CuSe (P4/nmm), sheet, 2 layers by rev-vdW-DF2 → density of states N(E) averaged over approximately E_F ± 0.2 eV 0.745 states/eV per atom
ScInGeSiO7 (P1) by HSE06 hybrid DFT → calculated electronic band gap 5.17 eV
Nb2TaHfN4 (P3m1), neutral Ta on the Nb site (TaNb) (site 1 of 2), 32-atom cell by r²SCAN+rVV10 → density of states N(E) averaged over approximately E_F ± 0.4 eV 0.228 states/eV per atom
Al2CS (11-20) (R3m), 10.4 Å film by r²SCAN+D3(BJ) (remark: doubtful: it includes the strain energy of another functional's geometry) → surface formation energy 1.46 J/m2
Bi2Sb2Se3Te3 (Cm) by DFT (PBE) (remark: doubtful) → directionally averaged hole effective mass (harmonic mean) 0.439 m0
Ga2AlN2P (P3m1), Ge substituting for Ga (next to 4 N), 25% Ge by DFT (PBE) → density of states N(E) averaged over approximately E_F ± 0.4 eV 0.121 states/eV per atom
Ge11Si (P1), P dopant on a Ge site (PGe) (site 7 of 11), 1 in 22 by GFN1-xTB (tight binding) → calculated energy of the lowest unoccupied state relative to the highest occupied state 0.000 eV
Zr3TiO8 (I-42m), Nb substituting for Zr (4-fold site), 1 in 12 by r²SCAN+D3(BJ) → net spin magnetic moment per cell 1 μB, largest on-site spin moment 0.415 μB